We ran DFT-r2SCAN on an O atom (bonded to 2 Ga and 2 Zn; 3.49 Å from the defect) at an O vacancy (charge +2; the missing O was bonded to 1 Ga and 2 Zn; nearest metals Zn at 2.6 Å, Zn at 2.8 Å, Zn at 2.9 Å, Ga at 2.9 Å and Ga at 3.5 Å) in amorphous InGaZnO4 (a-InGaZnO4) (remark: such values missed their lab check; a learned potential made the glass) and found that its ¹⁷O C_Q is 3.28 MHz and its EFG asymmetry parameter η is 0.42.